With DFT (LDA), we obtain for wurtzite-type AlN with lutetium substituted on 16.7% of the cation sites ((0001) film at -3% biaxial strain, one quasi-random Al40Lu8N48 cell) (remark: the same calculation in r2SCAN+rVV10 missed its lab check) an electromechanical coupling kt² of 4.5 %.

With r2SCAN+rVV10 with HSE06 band edges, we obtain for a fluorine-on-nitrogen substitution in h-boron nitride [P63/mmc] (with the pure elements as reservoirs) (remark: not checked against measurements) a formation energy with Fermi level in mid gap of 3.16 eV and a most stable charge with Fermi level in mid gap of 0.00 e.

With r2SCAN+rVV10//rev-vdW-DF2, we obtain for the dissociation of adsorbed SiHF2 into adsorbed SiHF and F on Rh(211) (remark: the same calculation in rev-vdW-DF2 missed its lab check; only an estimate, as no saddle converged; the slab's lower magnetic state isn't used; further bonds break past the saddle) an activation barrier from the adsorbed reactant of 0.68 eV.

With G₀W₀@r2SCAN + r2SCAN relaxation energies, we obtain for C on O's site in HfZrO4 [P21] (an ordered alloy, on the 2a site with 2 Zr + 2 Hf + 4 O neighbours at a mean 2.38 Å) (remark: the host's gap may be too narrow; not converged with the cell's size; not checked against measurements) a transition level above valence band (+3/+1) of 2.97 eV and a transition level above valence band (-1/-2) of 3.01 eV.

Calculations on the band of the antisymmetric Al-C stretch of CH3 bonded to Al (mixed with the rock of CH3 bonded to Al; one mode per cell) at the reacting site after the step Si-H* + AlMe3 → Si-AlMe2* + CH4 on Si(100)-(2×1):H with one H bonded to each Si of every dimer (1.2 nm² cell) with rev-vdW-DF2 (remark: not checked against measurements; the product may have lower forms) yield an infrared intensity (per cell, field normal to the surface) of 0.1 km/mol.

With PBE0-D3(BJ)/SMD//B3LYP-D4, we obtain for the aqueous cleavage of the Si-Si bond of Si(SiH3)(PH2)(OH)-SiH3 (a cluster model of silicon with phosphorus) by HF (3 further explicit waters, etchant at 1 mol/L, associative path) (remark: this method missed its lab check; the change with temperature is unreliable) a log10 of the Eyring rate per bond in s⁻¹ (80 °C, 1 mol/L of etchant) of -2.6.

Calculations on a free-standing (001) film of 12 cation layers cut from polar orthorhombic (Pca21) ZrO2 (polar axis c, with 2 H2O taken up on each face and 1 × (H⁺ taken off on the positive face and H⁺ added on the negative face) per 27 Å² cell) with PBEsol on r2SCAN+rVV10 geometries (remark: not checked against measurements; sensitive to the arrangement of H) yield a vacuum level at the polarization's positive face minus that at its negative face of 0.79 eV.

With HSE06-D3(BJ)//r2SCAN+rVV10, we obtain for the reaction HfCl4 → HfCl3* + Cl* at a full inhibitor layer of hexanethiol (bound by HexSH + OH* → C6H13S* + H2O; 4.2 per nm²), less one molecule per cell, on a-HfO2 with an OH site density of 6.7 sites/nm² (1.19 nm² cell) (remark: not checked against measurements; an unconfirmed saddle; one patch of a glass that a learned potential made) a transition-state energy (relative to the separated reactants) of -1.18 eV, an activation barrier (from the adsorbed state) of 1.01 eV and a shift of the transition-state energy by the inhibitor (inhibited less uninhibited surface, each at its best site) of 1.19 eV.

With DFT-r2SCAN, we obtain for an O atom (neighbours Zn at 1.98 Å (which has 4 O), In at 2.08 Å (4 O), Ga at 2.20 Å (4 O), In at 2.39 Å (6 O); 1.7 Å from the defect) at an O vacancy holding one H (charge 0; as H on metal; the missing O was bonded to 2 In and 2 Ga; nearest metals In at 1.7 Å, Zn at 1.8 Å, Ga at 2.2 Å, Ga at 3.2 Å and Ga at 3.6 Å) in a-InGaZnO (In:Ga:Zn = 2:3:1) (remark: a learned potential made the glass; it may ionize in a larger cell; this form is never the stable one in HSE06) a net s spin on the atom (in its PAW sphere) of 0.006 electrons and a net p spin on the atom (in its PAW sphere) of 0.093 electrons.

Calculations on a two-atom system of uncharged Ar and Ti in free space (lowest electronic state found, relative to the separate atoms) with scalar-relativistic r2SCAN (remark: not checked against measurements) yield an interaction energy (0.2 Å apart) of 7685.2 eV, an interaction energy (0.25 Å apart) of 4935.1 eV, an interaction energy (0.3 Å apart) of 3254.4 eV, an interaction energy (0.35 Å apart) of 2226.7 eV, an interaction energy (0.4 Å apart) of 1580.9 eV and an interaction energy (0.45 Å apart) of 1151.9 eV.

Calculations on the gas-phase dissociative ionization e⁻ + GeHMeCl2 → GeMeCl2 + H⁺ + 2 e⁻ with PBE0-D3(BJ)//ωB97X-D3(BJ) (remark: not checked against measurements) yield a thermochemical threshold energy at 0 K of 16.90 eV.

Calculations on LiPt3B [P-62m] (r2SCAN structure) with HSE06 + Boltzmann transport with a constant relaxation time (remark: the same calculation in r2SCAN missed its lab check on Hall coefficients for a constant mean free path; so anisotropic that a polycrystal's value can lie far from the mean) yield an ordinary weak-field Hall coefficient at 295 K (negative if electron-like) (field along a) of 1.14 ×10⁻¹⁰ m³/C, an ordinary weak-field Hall coefficient at 295 K (negative if electron-like) (field along c) of -5.24 ×10⁻¹⁰ m³/C and an ordinary weak-field Hall coefficient at 295 K (negative if electron-like) (averaged over directions) of -0.989 ×10⁻¹⁰ m³/C.

With PBE0-D3(BJ), we obtain for gaseous PtI2 (remark: spin-orbit coupling is treated only roughly) a dipole moment of 0.00 D, a HOMO energy of -7.64 eV, a calculated HOMO-LUMO gap of 2.73 eV, a zero-point energy of 3.0 kJ/mol, a standard entropy at 298 K of 319 J/(mol K) and a harmonic wavenumber of the strongest infrared band of 253 cm-1.

With ωB97M-V//ωB97X-D3(BJ), we obtain for an intermediate of the gas-phase reaction Ru(C2H5)Cp(CO)2 + Si(NH2)4 → Ru(NH2)Cp(CO)2 + Si(NH2)3(CH2CH3) (singlet, with both the old and the new bonds, off the path; second reactant: a molecular model of an amino group; surface modeled: silicon nitride) (remark: not checked against measurements) an enthalpy at 298 K relative to the separated reactants of 151.9 kJ/mol.

Calculations on NiAl [Pm-3m] (in shear on (110) along [1-11], other stresses relaxed) with DFT-r2SCAN yield a true shear stress (at 21% shear strain) of 7.74 GPa, a true shear stress (at 24.5% shear strain) of 8.43 GPa, a true shear stress (at 28% shear strain) of 9.09 GPa, a true shear stress (at 28.9% shear strain) of 9.28 GPa, a true shear stress (at 29.8% shear strain) of 9.37 GPa and a true shear stress (at 31.5% shear strain) of 9.28 GPa.

Calculations on rutile-phase TiO2 containing 1 Al and 1 Ta in place of Ti atoms per 8 formula units (lowest arrangement found, stress-free, space group Cm, the ideal rutile cell's axes a ≤ b) with DFT (LDA) (remark: the same calculation in r2SCAN+rVV10 missed its lab check; the cell is polar, so this may be a frozen ferroelectric's response; undoped rutile TiO2 comes out much too soft) yield a soft-mode frequency along a of 115 cm-1, a soft-mode frequency along b of 115 cm-1, a soft-mode frequency along c of 115 cm-1, a soft-mode share of the ionic permittivity along a of 0.31, a soft-mode share of the ionic permittivity along b of 0.31 and a soft-mode share of the ionic permittivity along c of 0.10.

With transition-state theory with Eckart tunneling on r2SCAN-D4//ωB97X-D3(BJ), we obtain for the gas-phase addition reaction of RuOF4 with HCl giving Ru(OH)ClF4 (remark: not checked against measurements; spin-contaminated; needs a change of spin, so may be far slower; may be far slower at low pressure) a log10 of the rate constant in cm³ molecule⁻¹ s⁻¹ (100 °C, triplet path, high-pressure limit) of -23.2, a log10 of the rate constant in cm³ molecule⁻¹ s⁻¹ (200 °C, triplet path, high-pressure limit) of -20.8, a log10 of the rate constant in cm³ molecule⁻¹ s⁻¹ (300 °C, triplet path, high-pressure limit) of -19.2 and a log10 of the rate constant in cm³ molecule⁻¹ s⁻¹ (400 °C, triplet path, high-pressure limit) of -18.1.

Calculations on Zn single atom on pristine 1H-phase MoS2 monolayer, free-standing with r2SCAN+rVV10 (remark: this method missed its lab check) yield a binding energy (at its deepest site, against the free atom, positive if bound) of 0.19 eV, an energy relative to the free atom (at the transition state for passing through) of 4.98 eV, an energy relative to bulk Zn (at its deepest site) of 1.49 eV and an energy relative to bulk Zn (at the transition state for passing through) of 6.67 eV.

Calculations on interstitial O2 in a-In2O3 (mean over sites beside voids) with HSE06 (relaxed in HSE06) (remark: a learned potential made the glass; not checked against measurements, and a related check on crystals missed) yield an effective correlation energy U of 0.21 eV.

With r2SCAN with HSE06 band edges + a polaron self-interaction correction, we obtain for a gallium-on-hafnium substitution in hafnon (hafnium(IV) silicate) (in the growth that favours it most, with chemical potentials relative to the elements of -3.57 eV for Ga and -9.45 eV for Hf) (remark: not checked against measurements) a formation energy with Fermi level at valence band top (charge 0) of 3.33 eV.

Calculations on an arsenic-on-oxygen substitution in β-gallium sesquioxide [C2/m] (threefold (two tetrahedral Ga neighbors) O site, charge +1, no free-carrier scattering, 1e20 defects/cm³, 300 K, relaxation-time approximation) with r2SCAN + T-matrix and Boltzmann transport (remark: this method missed its lab check on dopants that give free carriers; the defect's scattering is probably a little low) yield a phonon frequency (below which 50% of the heat is carried) of 1.9 THz and a phonon mean free path (below which 50% of the heat is carried) of 76 nm.

With PBE0-D3(BJ)/SMD//B3LYP-D4, we obtain for the cleavage of the Si–Ge bond by aqueous F⁻ in the SiF3-GeH3 cluster model of SiGe (3 further explicit waters, etchant at 1 mol/L, associative path) (remark: this method missed its lab check; the change with temperature is unreliable; ωB97M-V's barriers for Ge and SiGe are far above those from measured etch rates) a log10 of the Eyring rate per bond in s⁻¹ (80 °C, 1 mol/L of etchant) of 4.3.

With r2SCAN + SOC + a Boltzmann size-effect model, we obtain for NbRh3 [P63/mmc] (averaged over orientations, single crystal with fully diffuse surfaces) (remark: not checked against measurements; its bulk resistivity comes from a calculation that missed its lab check) a square-wire resistivity at 295 K (5 nm wide) of 31.0 μΩ cm, a square-wire resistivity at 295 K (10 nm wide) of 21.1 μΩ cm, a square-wire resistivity at 295 K (20 nm wide) of 16.1 μΩ cm and a square-wire resistivity at 295 K (50 nm wide) of 13.1 μΩ cm.

Calculations on Al vacancy in Al2Ti [Cmmm] (with the a axis shorter than b) with DFT-r2SCAN (remark: this method missed its lab check on diffusion in compounds) yield an effective formation energy (stoichiometric crystal at 300 °C) of 1.80 eV.

Calculations on a single Ti adatom on Ru(0001) with r2SCAN+rVV10 (remark: the program warned about an electronic state) yield an energy in the hcp hollow less that in the fcc hollow of -0.386 eV.

Calculations on a chromium-on-silicon substitution in beta-trisilicon tetranitride (charge -2, spin 2, about Cs symmetry, nucleus: Si with 4 N at 1.66 to 1.75 Å, 3.11 Å from the atom with the most spin, mean of 2 alike) with r2SCAN on HSE06 geometries (remark: the isotropic part lacks core polarization) yield an isotropic ²⁹Si hyperfine coupling a of -10.1 MHz and an axial ²⁹Si hyperfine coupling b (A∥ = a + 2b) of -0.62 MHz.

Calculations on H2PO4⁻-assisted hydrolysis of the Si–O bond in Si(OSiH3)F2-OSiH3 (SiO2 cluster model) in aqueous solution (3 further explicit waters, etchant at 1 mol/L, associative path) with ωB97M-V/SMD//B3LYP-D4 (remark: this method missed its lab check; the change with temperature is unreliable) yield a Gibbs energy barrier at 80 °C (largest rise from the reactants or any minimum reached first) of 52.3 kJ/mol, a log10 of the Eyring rate per bond in s⁻¹ (80 °C, 1 mol/L of etchant) of 5.1, a Gibbs energy barrier at 160 °C (largest rise from the reactants or any minimum reached first) of 69.2 kJ/mol and a log10 of the Eyring rate per bond in s⁻¹ (160 °C, 1 mol/L of etchant) of 4.6.

With r2SCAN ΔSCF, we obtain for a Mo atom (bonded to 1 O at 2.27 Å, 8 Mo at 2.61 to 3.21 Å and 1 Al at 2.78 Å; in the electrode's outer plane) in a stack of Mo(110)/a-Al2O3/Mo(110) (remark: atoms' shifts narrowly missed their lab check; one small model of the interface; the stack has a lower, rebuilt form) a core-level Mo 3d5/2 binding energy (from the Fermi level, calibrated to one measured line) of 227.88 eV and a core-level Mo 3d binding-energy shift (relative to the mean line inside the electrode) of -0.20 eV.

Calculations on an H atom (of a hydroxyl; nearest O at 0.984 and 1.81 Å; its O has In at 2.12 Å (which has 5 O), In at 2.21 Å (6 O), Zn at 2.36 Å (5 O)) at interstitial H (charge +1; as a hydroxyl; nearest metals Ga at 2.5 Å, In at 2.5 Å, In at 2.5 Å, Zn at 2.7 Å and In at 3.3 Å) in a-InGaZnO (In:Ga:Zn = 4:1:1) with DFT-r2SCAN (remark: such values missed their lab check, which had only other elements; a learned potential made the glass) yield a quadrupole coupling C_Q of ²H of 0.238 MHz and a field-gradient asymmetry η of 0.06.

Calculations on a C dangling bond (backed by three C, a C on a Si site of the top layer) with P in place of the C near the interface of SiO2 on the polar faces of 4H-SiC (model 4) (1.1 Å into the 4H-SiC from interface 1, the Si face, (0001), of 4H-SiC against SiO2) with TASK (remark: one site in one model; shallow levels aren't counted) yield a stable charge with the Fermi level at the VBM of 4H-SiC of 1 e and a stable charge with the Fermi level at the CBM of 4H-SiC of 0.00 e.

With r2SCAN+rVV10//rev-vdW-DF2, we obtain for scission of SiF3N(CH3)2* into SiF2N(CH3)2* and F* on Si-terminated MnP-type RhSi(011) (cell axes ordered b < a < c) (remark: the same calculation in rev-vdW-DF2 missed its lab check; the saddle is mainly another motion than the bond's breaking) an activation barrier from the adsorbed reactant of 0.25 eV and an energy of the transition state relative to the gas-phase reactant of -0.84 eV.

Calculations on interstitial H in amorphous In-Ga-Zn oxide (In:Ga:Zn = 1:2:1) (171-atom sample no. 4, Fermi level at the conduction band minimum, against ½H2) with DFT-HSE06 (remark: a learned potential made the glass; not checked against measurements; includes a lasting rearrangement of the glass) yield a formation energy at the most stable site (charge -1, as a hydroxyl beside two trapped electrons) of 0.45 eV.